Computed values

Within B3LYP-D4/C-PCM with no outer waters, [RuF(OH)(H₂O)₄]+ in water (octahedral, S = 1/2) is found to have a highest harmonic vibrational frequency of 3809 cm⁻¹. Within B3LYP-D4/C-PCM with no outer waters, the [Co(C₂H₄NO₂)(H₂O)₄]2+ cation in aqueous media (octahedral, singlet, ligand bound by 1 amine N and 1 carboxyl O; ligand, in any protonation state: glycinate) is found to have a highest harmonic vibrational frequency of 3777 cm⁻¹.